Calculated properties

Within LDA, strontium-doped Hf0.5Zr0.5O2, antipolar orthorhombic phase (Pbca), 6.25% of cation sites doped, 3.12% of oxygen sites vacant as compensation (clamped to the polar phase's (111) plane at +2% biaxial strain, in its own lowest orientation, one quasi-random Hf15Zr15Sr2O62 cell) (remark: not checked against measurements) is found to have a calculated bandgap (counting any defect levels) of 3.82 eV. an interstitial H atom near the interface of HfO2 with GaN(0001) (1.1 Å into the amorphous HfO2 from interface 1, the Ga face, (0001), of GaN against HfO2, bonded to 1 O at charge +1, bonded to 1 Ga + 1 Hf at charge -1) was studied in HSE (remark: one site in one model; its depth differs with its charge), where its M_tot (spin) for charge state -1 equals 0.00 Bohr magnetons, its shortest bond length of the H atom, to Ga, charge state -1 equals 1.851 Å and its intrinsic atomic orbital (IAO) partial charge of H in charge state -1 equals -0.23 e. Within r²SCAN, vacancy-assisted osmium migration in cobalt disilicide (CoSi2) (Fm-3m) (on Co's site, paired with a vacancy of Co) is found to have a Bader atomic charge of osmium in the transition-state configuration of -2.11 e, a magnetic moment of Os at the transition state of 0 Bohr magnetons, a relaxation volume ΔV_rel at the transition state of 10.8 Å3, a closest Os-Si contact in the saddle-point configuration of 2.37 Å and a closest Os-Co contact in the saddle-point configuration of 2.73 Å. Within r²SCAN, an O atom (bonded to 3 Zn; 3.95 Å from the defect) at interstitial H (charge +1; as a hydroxyl; nearest metals Zn at 2.2 Å, Zn at 2.3 Å, Zn at 2.5 Å, Zn at 2.7 Å and Zn at 2.7 Å) in a-InZnO (In:Zn = 1:3) (remark: not checked against measurements; a learned potential made the glass; without the cell's charged background, about 0.2 eV higher per unit of positive charge; with the core hole its sign may differ) is found to have a ΔE_B(O 1s, initial state) with respect to the pristine-film O average of -0.39 eV and an initial-state ΔBE(O 1s) vs. the same atom without the defect of 0.07 eV. RuCl4* → RuCl3* + Cl* on Ru(0001) already carrying 23.6 × 10¹⁴ B adatoms/cm² (1.02 nm² cell) was studied in r2SCAN+rVV10//rev-vdW-DF2 (remark: the same calculation in rev-vdW-DF2 missed its lab check on clean surfaces' barriers; the surface itself rearranges; a bond is so stretched that an adsorbate may be little more than its pieces; an adsorbed state may be short-lived; the layer has a lower arrangement that the search missed; the barrier may be far too high, as the path may not begin at the reactant's lowest pose; the layer rearranges into a higher form than its reference, and a lower one may exist; the search may have missed a lower arrangement of the layer; may be bound too weakly, as this method favours another spin), where its intrinsic activation energy of the surface step, from the adsorbed reactant equals 0.56 eV. Gallium incorporated on the zinc sublattice in MgSe4Zn3 (P-43m) (an ordered alloy, with the pure elements as reservoirs) was studied in HSE (remark: not checked against measurements), where its formation energy with the Fermi level at midgap equals 0.30 eV, its lowest-formation-energy charge state at midgap equals 1 e and its formation energy (charge +1, Fermi level at VBM) equals -1.01 eV. Within HSE06 ΔSCF on r2SCAN geometries, a beryllium–silicon defect pair (Be_B–Si_B) in c-boron arsenide (charge 0, atom: Si with 4 As at 2.26 to 2.29 Å, part of the defect) (remark: such values missed their lab check; one k-point can split like atoms by about 0.3 eV; the frozen core may make Si's shifts 10 to 20% too large) is found to have a Si 2p XPS chemical shift vs. Si on the B site (q = +1) of -0.43 eV. Within LAK on r2SCAN geometries, an O atom (bonded to 4 In; 3.26 Å from the defect) at interstitial H (charge +1; as a hydroxyl; nearest metals In at 2.7 Å, In at 2.8 Å, Zn at 2.9 Å, Zn at 2.9 Å and Ga at 3.1 Å) in amorphous In-Ga-Zn oxide (In:Ga:Zn = 1:1:2) (remark: such values missed their lab check; a learned potential made the glass) is found to have a C_Q (e²qQ/h) of ¹⁷O of -3.35 MHz. A nitrogen–silicon defect pair (N_O–Si_Al) in α-alumina (in its lowest form at each charge) was studied in HSE (remark: not checked against measurements), where its transition level ε(+1/0) measured from the VBM equals 2.25 eV, its pressure derivative of the (+1/0) level position above the valence-band maximum equals -4 meV/GPa and its shift per unit pressure of the (+1/0) trap depth measured from the conduction band edge, E_C − E_T equals 55 meV/GPa. A surface Si atom (bonded to 2 Si, and to O and Ru of the adsorbate; 2.4 Å below the adsorbate-free surface's top heavy atom) beside reacted RuO4 (split into ORu (on Si) and 3 × O (on Si)) on Si(100)-(2×1) with one NH2 and one H coadsorbed on each dimer in a non-alternating arrangement along the row (coverage 0.85 per nm²) was studied in r2SCAN on r2SCAN+rVV10 geometries (remark: other products may be lower), where its ground-state partial charge on Si from Bader analysis equals 1.01 e and its final-state partial charge on Si from Bader analysis, including the charge of the core hole equals 0.06 e. Within r²SCAN, W substituting for Cu at the Σ5 (210)[001] symmetric tilt grain boundary in fcc Cu (one W atom per 0.14 nm² of boundary, pulled along its normal at 0 K with the lateral lattice held, 30-site bicrystal 3.6 Å across at its narrowest with boundaries 12 Å apart, strain counted from the clean bicrystal's length, tension positive) is found to have a tensile stress at 18% strain of 20.8 GPa, a tensile stress at 21% strain of 21.7 GPa, a tensile stress at 24% strain of 22.1 GPa, a tensile stress at 25.5% strain of 22.1 GPa and a tensile stress at 26.25% strain of 22.0 GPa. A C atom (bonded to H and 2 O) of intact adsorbed HCOOH on chlorinated rutile TiO2(110), with 2.6 terminal Cl and 2.6 bridging Cl per nm² (coverage 0.87 per nm²) was studied in r2SCAN+rVV10, where its d_C-H equals 1.09 Å, its shortest C–O bond length equals 1.23 Å, its largest bond length d(C–O) equals 1.28 Å and its height h above the top non-H atom of the adsorbate-free slab equals 0.6 Å. Within GGA-PBEsol, the band of the Hf-N stretch of NH2 bonded to Hf (one mode per cell) at the reacting site before the step N-HfCl2(NH2)* + NH3 → N-HfCl(NH2)2* + HCl (earlier: HfCl4 binds at N-H and loses Cl as HCl, then NH3 replaces the grafted group's Cl with NH2, releasing HCl) on β-Si3N4(0001) with NH2 and NH coverages of 6.0 and 6.0 nm⁻² (1.5 nm² cell) (remark: not checked against measurements; less sure, as it couples to atoms that were held; rough, from few k-points) is found to have an infrared band strength per cell, summed over the two in-plane axes of 220 km/mol. Within transition-state theory on rev-vdW-DF2//r2SCAN+rVV10, the ligand transfer F* + AlF(CH3)2 → CH3* + AlF2(CH3), which hands CH3 to a top Zn atom (originally bonded to 4 F and 1 O) on fluorinated w-ZnO(10-10) (11.9 F/nm²) (1.34 nm² cell) (remark: r2SCAN+rVV10 missed its lab check on barriers; a higher saddle may lie on the way; the products lie above the transition state; the surface is metastable, as it has a lower form) is found to have a log10 k_ads→TS (s⁻¹) at 150 °C, adsorbed state as reactant of 5.4, a log10 k_ads→TS (s⁻¹) at 250 °C, adsorbed state as reactant of 6.7 and a log10 k_ads→TS (s⁻¹) at 350 °C, adsorbed state as reactant of 7.6. Within HSE, the oxygen self-interstitial in cubic yttrium oxide (net spin 0 μB at charge +2 and 1 μB at charge +1) (remark: such values missed their lab check) is found to have an E_rel (q = +1, from the q = +2 geometry) of 4.40 eV. Within rev-vdW-DF2, SiH3SiH2 on acac-precovered Rh(211) (1.7 acac/nm²) (1.78 nm² cell, acac: acetylacetonate) (remark: this method missed its lab check on clean surfaces; an adsorbed state may be short-lived; the clean surface was searched harder than the layer; the clean surface's cell may differ in width) is found to have a ΔΔE_ads vs. clean surface (positive = weaker binding) of 1.00 eV. the reaction Si2H6* → SiH3SiH2* + H* on Si-terminated PtSi(011) (axes b < a < c) precovered with 6.3 Cl per nm² (1.58 nm² cell) was studied in optB88-vdW//rev-vdW-DF2 (remark: the same calculation in rev-vdW-DF2 missed its lab check on clean surfaces' barriers), where its intrinsic activation energy of the surface step, from the adsorbed reactant equals 0.58 eV and its E_TS − E(gas-phase reactant) equals 0.19 eV. the reaction Mo(N(CH3)2)4* → Mo(CH3NCH2)(N(CH3)2)3* + H* on Si-terminated Mo5Si3(110) was studied in harmonic transition-state theory on rev-vdW-DF2 (remark: this method missed its lab check on barriers), where its log₁₀ of the forward rate constant k_f (s⁻¹) at 200 °C equals 4.1, its log₁₀ of the forward rate constant k_f (s⁻¹) at 300 °C equals 5.7, its log₁₀ of the forward rate constant k_f (s⁻¹) at 400 °C equals 6.8, its common logarithm of the rate constant of the back reaction in s⁻¹ per site, at 300 °C and unit coverages equals 2.1 and its reactive sticking coefficient at 300 °C (log10) equals 0.0. Within r²SCAN, an O atom (bonded to 1 Ga and 3 Zn; 3.79 Å from the defect) at an O vacancy (charge +2; the missing O was bonded to 4 Zn; nearest metals Zn at 1.9 Å, Zn at 2.0 Å, Zn at 2.3 Å, Zn at 2.4 Å and Ga at 2.9 Å) in amorphous Ga-Zn oxide (Ga:Zn = 1:5) (remark: not checked against measurements; a learned potential made the glass; without the cell's charged background, about 0.2 eV higher per unit of positive charge; with the core hole its sign may differ) is found to have a ΔE_B(O 1s, initial state) with respect to the pristine-film O average of 0.01 eV and an initial-state ΔBE(O 1s) vs. the same atom without the defect of -0.17 eV. A Zn atom (bonded to 3 O at 1.83 to 1.99 Å) in amorphous mixed oxide of indium, gallium and zinc in the atomic proportions 1:3:2 (defect-free, quenched sample 8) was studied in HSE06 on r2SCAN geometries (remark: such values missed their lab check; a learned potential made the glass), where its nuclear quadrupole coupling constant C_Q of ⁶⁷Zn equals 48.6 MHz. The band of the symmetric Mo-O stretch of O bonded to C and two Mo (2 modes per cell) at the reacting site after the step Ru(dmbd)(CO)3 → Ru(dmbd)(CO)2* + CO* (dmbd = 2,3-dimethylbutadiene) on clean Mo(110) surface (1.1 nm² cell) was studied in GGA-PBEsol (remark: such values missed their lab check in r2SCAN+rVV10; the product may have lower forms), where its harmonic freq. (intensity-weighted avg.) equals 373 cm-1. An O atom (bonded to 4 In; 3.96 Å from the defect) at an O vacancy holding two H (charge 0; as two H on metals; the missing O was bonded to 4 In; nearest metals In at 2.1 Å, In at 2.2 Å, In at 2.4 Å, In at 2.9 Å and In at 3.9 Å) in In2O3 in the amorphous phase was studied in r²SCAN (remark: not checked against measurements; a learned potential made the glass; with the core hole its sign may differ), where its ΔE_B(O 1s, initial state) with respect to the pristine-film O average equals -0.11 eV and its initial-state ΔBE(O 1s) vs. the same atom without the defect equals -0.03 eV. A beryllium–beryllium defect pair (Be_B–Be_B) in h-boron nitride (at the measured lattice, charge 0, spin 1, about C1 symmetry, nucleus: N with 2 B at 1.46 to 1.47 Å and 1 Be at 1.65 Å, 2.71 Å from the atom with the most spin) was studied in PBEsol on HSE06 geometries, where its isotropic hyperfine parameter A_iso of ¹⁴N equals 4.82 MHz, its axial part b of the ¹⁴N hyperfine interaction (A∥ = a_iso + 2b) equals 9.78 MHz, its e²Qq/h (¹⁴N) equals 3.10 MHz and its site spin magnetisation (Voronoi-cell integration) equals 0.397 electrons. Within r2SCAN on r2SCAN+rVV10 geometries, an F atom (bonded to 2 Ga of the surface) of reacted SF6 (split into F3S (with no bond to the surface) and 3 × F (on Ga)) on bare GaAs (110) substrate (coverage 0.74 per nm²) (remark: other products may be lower) is found to have a ground-state partial charge on F from Bader analysis of -0.80 e, a final-state partial charge on F from Bader analysis, including the charge of the core hole of -0.07 e and a ΔN_Bader of the adsorbate (core-hole state minus ground state, overestimates charge transfer) of 0.25. The reaction Zr(NMe2)* + F* + Ga(NMe2)3(g) → Zr(NMe2)2* + GaF(NMe2)2(g) at a top Zr atom (originally bonded to 6 F) on glassy ZrF4 (1.39 nm² cell) was studied in HSE06-D3(BJ)//r2SCAN+rVV10 (remark: not checked against measurements; a state may be metastable; one site of one small amorphous model), where its reaction energy of the ligand's uptake equals 0.37 eV. Within r2SCAN on r2SCAN+rVV10 geometries, a C atom (bonded to 3 H and O; one of 4 alike) of intact adsorbed Hf(OMe)4 on amorphous SiO2 with 4.1 F per nm² (coverage 0.69 per nm²) (remark: one small patch, and a learned potential made the glass; the surface is metastable, as it has a lower form; at best metastable, as a reacted form is lower) is found to have a ground-state partial charge on C from Bader analysis of 0.52 e, a final-state partial charge on C from Bader analysis, including the charge of the core hole of -0.52 e, a ΔN_Bader of the adsorbate (core-hole state minus ground state, overestimates charge transfer) of 0.06 and an initial-state C 1s CLS range over like atoms (max − min) of 0.41 eV. Within r2SCAN+rVV10, Re cluster with 5 atoms on Ag(111) (lowest heaped or upright form) is found to have a minimum Re–Re distance within the cluster of 2.35 Å, a shortest interatomic distance to Ag in the surface of 2.74 Å, a net Bader charge of the cluster of 0.56 e, a μ_spin(cluster), Hirshfeld of 3.7 Bohr magnetons and a cluster–support adhesion energy, E_adh (gas-phase cluster fixed in the adsorbed geometry as reference, positive for binding) of 7.98 eV. Interstitial iron (Fe_i) diffusion in magnesium oxide (MgO) (path: the lowest for long-range travel, charge 0) was studied in r²SCAN (remark: a rival form or path lies close; not checked against measurements), where its volume of migration, defined as +∂E_m/∂p equals -1.1 Å3. An O atom (neighbours Zn at 1.97 Å (which has 4 O), In at 2.20 Å (3 O), In at 2.23 Å (6 O), In at 2.41 Å (6 O); 2.62 Å from the defect) at an O vacancy (charge 0; the missing O was bonded to 1 In and 2 Zn; nearest metals In at 1.3 Å, Zn at 1.7 Å, Zn at 2.7 Å, Zn at 2.8 Å and Zn at 3.2 Å) in amorphous In-Ga-Zn oxide (In:Ga:Zn = 5:1:6) (1 eV broadening, energy scale calibrated to ZnO's measured peak) was studied in LAK with a full core hole on r2SCAN geometries (remark: such values missed their lab check; a learned potential made the glass; includes a lasting rearrangement of the glass), where its O K-edge onset energy (σ = 0.25 Mb) equals 531.62 eV, its centroid energy of the O K-edge absorption spectrum between 528 and 548 eV equals 537.80 eV, its O K-edge XAS peak position (1st of 2 peaks) equals 533.9 eV and its O K-edge absorption peak energy (2nd of 2 peaks) equals 537.2 eV. N substituting for O near the a-Al2O3/a-InGaZn4O7 interface (2.3 Å into the amorphous Al2O3 from interface 1, at a site bonded to 4 Al) was studied in HISS (remark: one site in one model; shallow levels aren't counted; includes a wider rearrangement of the stack; a more oxidized form may be more stable), where its equilibrium trap charge state with E_F at E_v of a-InGaZn4O7 equals 5 e and its stable charge state with the Fermi level at the conduction band minimum of a-InGaZn4O7 equals -1 e. Within r2SCAN on r2SCAN+rVV10 geometries, an O atom (in CO; bonded to C; one of 2 alike) of the adsorbed product of the step W(CO)5* → W(CO)4* + CO* (earlier: W(CO)6 dissociates at its bond to CO) on clean Co(0001) surface (coverage 1.19 per nm²) (remark: the product may have lower forms) is found to have a ground-state partial charge on O from Bader analysis of -1.08 e, a final-state partial charge on O from Bader analysis, including the charge of the core hole of -0.72 e, a ΔN_Bader of the adsorbate (core-hole state minus ground state, overestimates charge transfer) of 0.97 and an initial-state O 1s CLS range over like atoms (max − min) of 0.15 eV. Al(C2H5)3 adsorbed on Al/Ir-terminated IrAl(110) precovered with 15.6 Ir per nm² (1.02 nm² cell) was studied in optB88-vdW//rev-vdW-DF2 (remark: the same calculation in rev-vdW-DF2 missed its lab check on clean surfaces; a bond is so stretched that an adsorbate may be little more than its pieces; an adsorbed state may be short-lived; it may split as it lands), where its binding energy to the surface (negative if bound) equals -3.29 eV.